Computed values

The (110) surface of Co-Ni-Cu compound CoNi2Cu3 in Pmmm (4.1 Å film) was studied in GGA-PBEsol (remark: doubtful: it includes the strain energy of another functional's geometry), where its surface energy per unit area equals 2.3 J/m^2. Within r2SCAN+D3(BJ), gallium(III) sulfide (11-20) in R-3c (6.2 Å film) (remark: doubtful: it includes the strain energy of another functional's geometry) is found to have a surface energy per unit area of 0.5 J/m^2. Within GGA-PBEsol, the (10-10) surface of InAlS3 (indium aluminum sulfide) in P63/mmc (6.8 Å film) (remark: doubtful: it includes the strain energy of another functional's geometry) is found to have a surface energy per unit area of 0.3 J/m^2. Within PET-MAD-S 1.6 (machine-learned potential), the (010) surface of Nb-W compound NbW in Cmmm (6.8 Å film) is found to have a surface energy per unit area of 2.9 J/m^2. Sb4Se3Te3 (010) in C2/m (8.3 Å film) was studied in revPBE (remark: doubtful: it includes the strain energy of another functional's geometry), where its surface energy per unit area equals 0.1 J/m^2. Within SevenNet-l3i5 (machine-learned potential), the (11-20) surface of α-NiS in P63/mmc (3.4 Å film) is found to have a surface energy per unit area of -0.1 J/m^2. Within MACE-MPA-0 (machine-learned potential), FeSi-type ruthenium monosilicide (001) in P213 (9.4 Å film) is found to have a surface energy per unit area of 2.0 J/m^2. Zn2SO (110) in P4/mmm (7.1 Å film) was studied in GGA-PBEsol, where its surface energy per unit area equals 0.0 J/m^2. The (100) surface of IrCoSi2 (iridium cobalt silicide) in P21 (9.2 Å film) was studied in GGA-PBEsol (remark: doubtful: it includes the strain energy of another functional's geometry), where its surface energy per unit area equals 2.5 J/m^2. Within GGA-PBE, delafossite RhCuO2 (10-10) in R-3m (4.4 Å film) (remark: doubtful: it includes the strain energy of another functional's geometry) is found to have a surface energy per unit area of 0.9 J/m^2. Within MACE-MPA-0 (machine-learned potential), the (001) surface of orthorhombic CoTe2 in Pnnm (5.9 Å film) is found to have a surface energy per unit area of 0.6 J/m^2. hexagonal close-packed lutetium (0001) (5.5 Å film) was studied in r²SCAN (remark: doubtful: it includes the strain energy of another functional's geometry), where its surface energy per unit area equals 1.2 J/m^2. hexagonal close-packed silver (0001) (21.1 Å film) was studied in MACE-MPA-0 (machine-learned potential), where its surface energy per unit area equals 0.7 J/m^2. As measured, Ag (Fm-3m) has a mean surface energy of 1.14 J/m² (crystal-vapour). NiCoGeSi (001) in P21/m (11.7 Å film) was studied in r²SCAN, where its surface energy per unit area equals 1.8 J/m^2. titanium diarsenide (010) in Pnnm (9.8 Å film) was studied in LDA (remark: doubtful: it includes the strain energy of another functional's geometry), where its surface energy per unit area equals 1.3 J/m^2. Within GGA-PBE, the (110) surface of Ti-Ru-Al compound Ti2RuAl in P4/mmm (8.8 Å film) (remark: doubtful: it includes the strain energy of another functional's geometry) is found to have a surface energy per unit area of 1.8 J/m^2. The (110) surface of Cs2NiO2 (cesium nickel oxide) in I4/mmm (9.2 Å film) was studied in PET-OMat-S (machine-learned potential), where its surface energy per unit area equals 0.1 J/m^2. Within r²SCAN, the (110) surface of zinc-blende AlP in F-43m (5.8 Å film) (remark: doubtful: it includes the strain energy of another functional's geometry) is found to have a surface energy per unit area of 1.1 J/m^2. The (110) surface of YPtSb in F-43m (6.9 Å film) was studied in GGA-PBEsol, where its surface energy per unit area equals 1.3 J/m^2. Within LDA, Mg2AsI (11-20) in P3m1 (8.2 Å film) (remark: doubtful: it includes the strain energy of another functional's geometry) is found to have a surface energy per unit area of 0.6 J/m^2. Within GGA-PBEsol, the (101) surface of Ca3Cu2O4Cl2 in I4/mmm (7.6 Å film) (remark: doubtful: it includes the strain energy of another functional's geometry) is found to have a surface energy per unit area of 1.1 J/m^2. L12 SnPd3 (111) in Pm-3m (9.3 Å film) was studied in PET-MAD-S 1.6 (machine-learned potential), where its surface energy per unit area equals 1.3 J/m^2. Within MACE-MPA-0 (machine-learned potential), the (110) surface of Pd-Zn-Al compound PdZnAl in F-43m (6.2 Å film) is found to have a surface energy per unit area of 0.9 J/m^2. Within SCAN, the (010) surface of Al2Se3 in Cc (13.4 Å film) (remark: doubtful: it includes the strain energy of another functional's geometry) is found to have a surface energy per unit area of 0.5 J/m^2. Within PET-OMat-S (machine-learned potential), hcp nickel (10-10) (10.6 Å film) is found to have a surface energy per unit area of 2.1 J/m^2. As measured, Ni (Fm-3m) has a mean surface energy of 1.73 J/m². Within revPBE, epsilon-tantalum nitride (10-10) in P-62m (12.1 Å film) (remark: doubtful: it includes the strain energy of another functional's geometry) is found to have a surface energy per unit area of 2.5 J/m^2. The (001) surface of Ti2NbN3 (titanium niobium nitride) in I4/mmm (19.2 Å film) was studied in LDA (remark: doubtful: it includes the strain energy of another functional's geometry), where its surface energy per unit area equals 1.9 J/m^2. B2 FeCo (110) (11.9 Å film) was studied in GGA-PBE (remark: doubtful: it includes the strain energy of another functional's geometry), where its surface energy per unit area equals 2.6 J/m^2. wurtzite mercury sulfide (10-10) in P63mc (14.4 Å film) was studied in Stillinger-Weber (force field), where its surface energy per unit area equals 0.6 J/m^2. Within GGA-PBE, the (100) surface of TiMoCo2Si2 (titanium molybdenum cobalt silicide) in Pmn21 (7.2 Å film) is found to have a surface energy per unit area of 2.9 J/m^2. Within PET-MAD-S 1.6 (machine-learned potential), θ-alumina (001) in C2/m (10.9 Å film) is found to have a surface energy per unit area of 1.7 J/m^2. When Al2O3 (phase not stated) is measured, the mean surface energy is 0.9 J/m². The (11-20) surface of Ag-Al compound AgAl6 in R-3 (11.3 Å film) was studied in EAM (force field), where its surface energy per unit area equals 1.1 J/m^2.